First-principles data

formula; case; method; remark; solute binding energy at the most stable site relative to a substitutional site in bulk WSi2, negative if bound [eV]
Sn substituting for Si at the (211) twin boundary in C11b WSi2; Γ = 1/0.85 atoms/nm²; RPBE; not checked against measurements; -1.12